First-principles data

[GGA-PBEsol] PbB₂O₄ (lead metaborate) (Cccm) (remark: doubtful): electron band mass = 1.04 m_e